1. MgFeIr<sub>2</sub>(110) (#225), 6.4 Å film: DFT-PBEsol avg. NN distance r<sub>NN</sub> 2.537 angstrom, geometric slab thickness excluding atomic radii 5.173 angstrom, shortest interatomic distance 2.450 angstrom
2. Cr<sub>3</sub>Mn<sub>3</sub>O<sub>8</sub> (#12), neutral V<sub>O</sub> (site 2 of 3), 28-atom cell: r2SCAN+rVV10 (remark: not the ground state) total spin moment per cell 46 μ_B, maximum local spin moment 4.221 μ_B
3. ZrMn<sub>6</sub>AlIn<sub>4</sub>Sn (#187): DFT-PBEsol near-Fermi-level density of states (DOS, window half-width ≈ 0.4 eV) 1.007 states/eV per atom, spin polarization near the Fermi level -5.59 %, maximum local spin moment 2.294 μ_B, energy relative to the composition-weighted average of ZrMn<sub>6</sub>AlSn<sub>5</sub> and ZrMn<sub>6</sub>AlIn<sub>5</sub> in their P-6m2 forms 17.24 meV atom⁻¹
4. MgYCu (#189): DFT-PBEsol K<sub>0</sub> 65 GPa
5. PbFCl-type cerium(III) oxychloride, neutral Li<sub>i</sub>, 24-atom cell, from the pure elements: MS-PBEl (remark: doubtful: it includes the strain energy of another functional's geometry) ΔE<sub>f</sub> 0.73 eV
6. MgPb<sub>4</sub>S<sub>4</sub>Se (#12): MACE-MPA-0 (machine-learned potential) volume per atom 26.2 Å^3/atom
7. RuRhCoNi<sub>2</sub> (#8): PET-OMat-S (machine-learned potential) transverse elastic wave velocity in the polycrystal 3.145 km s⁻¹, Debye temperature (elastic) 454.7 K
8. A15 V<sub>3</sub>Ir (#223), Sb<sub>Ir</sub>, 1 in 8: DFT (LDA) near-Fermi-level density of states (DOS, window half-width ≈ 0.4 eV) 0.926 states/eV per atom
9. SbSeCl (C2/m), sheet, 4 layers: DFT (LDA) EA 5.19 eV
10. SrAgVTe<sub>3</sub>(100) (#11), 7.6 Å film: HISS calculated band gap 1.20 eV
11. SrCa<sub>2</sub>Pd<sub>2</sub>(100) (#127), 3.9 Å film: DFT-HSE06 (remark: doubtful) vacuum work function 2.43 eV
12. Li<sub>2</sub>H<sub>6</sub>PtO<sub>6</sub> (#147), Pb<sub>Li</sub>, 1 in 6: DD-r2SCANH calculated widest band gap in the vicinity of the Fermi level 2.421 eV, calculated gap between the highest occupied and lowest unoccupied levels 0.000 eV, total spin moment per cell 1 μ_B, maximum local spin moment 0.223 μ_B
13. AlSb (Cm): DFT-PBEsol formation enthalpy 0.14 eV atom⁻¹ [observed: AlSb (cubic, F-43m): formation enthalpy = -50.2 kJ/mol (298 K)]
14. Zr<sub>5</sub>Mo (#123), Ta<sub>Zr</sub> (next to 4 Mo and 9 Zr), 1 in 20: DFT (LDA) (remark: doubtful: it includes the strain energy of another functional's geometry) ΔE<sub>sub</sub> -0.05 eV
15. ordered Mg<sub>3</sub>In<sub>0.5</sub>Al<sub>0.5</sub> (#123): DFT-PBEsol second-order elastic constant C<sub>33</sub> 73.23 GPa, second-order elastic constant C<sub>44</sub> 13.44 GPa, ν<sub>VRH</sub> 0.326
16. Ba<sub>2</sub>Zn<sub>2</sub>Al (#12), Li<sub>Zn</sub> (9-fold site), 1 in 12: DFT-HSE06 (remark: doubtful: it relaxed to a cell whose proportions differ from the given one's by over 8%) ΔE<sub>sub</sub> 0.37 eV
17. WTi<sub>2</sub>C<sub>2</sub>Si (#156), Mn<sub>Ti</sub> (site 3 of 4), 1 in 16: DFT-r2SCAN (remark: doubtful: the cells may differ in a second way, such as a distortion that only some of them made, so their differences needn't come from the stated change) ΔE<sub>sub</sub> 1.81 eV
18. thortveitite-type dicalcium diarsenate(110), 11.1 Å film: DFT-HSE06 (remark: doubtful: the cells may differ in a second way, such as a distortion that only some of them made, so their differences needn't come from the stated change) calculated band gap 5.67 eV
19. Pd<sub>6</sub>AgAl<sub>2</sub> (#69): vdW-DF-cx (remark: doubtful: it includes the strain energy of another functional's geometry) formation enthalpy -0.52 eV atom⁻¹
20. TiNb<sub>2</sub>Ru<sub>3</sub>(10-10) (#164), 3.8 Å film: DFT-PBEsol surface energy σ 2.67 J/m^2
21. Y<sub>4</sub>PtZn<sub>2</sub>Al(11-20) (#166), 5.0 Å film: r2SCAN+SOC vacuum work function 3.17 eV
22. ordered InSe<sub>0.75</sub>S<sub>0.25</sub>, neutral V<sub>Se</sub> (site 3 of 6) in a sheet, 32-atom cell: PBEsol+D3 (remark: doubtful) valence band maximum below the vacuum level 5.48 eV
23. Ta2W2S7Te (P3m1), V substituting for W (next to 3 S and 3 Te), 1 in 8: r2SCAN+D3(BJ) lattice parameter along the a axis 3.293 angstrom, c 24.96 angstrom, average distance from the dopant site to its 6 nearest neighbors 2.509 angstrom, relative variation of the volume per atom 0.006 %
24. Mg<sub>2</sub>ZrFeRh<sub>4</sub> (#123), In<sub>Mg</sub> (site 2 of 2), 1 in 8: DFT-PBEsol near-Fermi-level density of states (DOS, window half-width ≈ 0.4 eV) 0.407 states/eV per atom, spin polarization near the Fermi level -29.81 %, total spin moment per cell 17.2 μ_B, maximum local spin moment 3.277 μ_B
25. Cd2Ga8P8SeS (Pm): DFT-r2SCAN volume per atom 21.4 Å^3/atom
26. ZrFe3Ge2 (P63/mmc), neutral Fe vacancy (14-fold site), 36-atom cell, from the pure elements: DFT-PBEsol ΔE<sub>f</sub> 1.72 eV
27. 1T-platinum disulphide, vanadium dopant on a Pt site, 16.7% V: rVV10 calculated gap between the highest occupied and lowest unoccupied levels 0.000 eV
28. PtSeTe (P3m1), Fe substituting for Pt (site 2 of 4), 25% Fe: LDA (VWN) near-Fermi-level density of states (DOS, window half-width ≈ 0.4 eV) 0.609 states/eV per atom, spin polarization near the Fermi level -22.55 %, total spin moment per cell 2.428 μ_B, maximum local spin moment 2.365 μ_B
29. hafnium molybdate (#164), two-dimensional crystal, 1 layer: LAK calculated band gap 3.97 eV
30. ordered In<sub>0.75</sub>Ga<sub>0.25</sub>N (#156), C<sub>N</sub> (site 2 of 4), 1 in 16: DFT-r2SCAN lattice parameter along the a axis 3.456 angstrom, c 11.33 angstrom, average distance from the dopant site to its 4 nearest neighbors 2.158 angstrom, relative variation of the volume per atom 0.456 %
31. NbV<sub>4</sub>Mn<sub>5</sub> (#123): PBEsol+DMFT largest long-lived d-shell local moment in the paramagnetic state 0.130 μ_B, largest instantaneous d-shell moment m<sub>inst</sub> 1.881 μ_B, ratio of the quasiparticle effective mass to the band mass 1.252
32. C11b Cr2Al (I4/mmm), Ta substituting for Cr, 1 in 18: DFT-r2SCAN ΔE<sub>sub</sub> 0.49 eV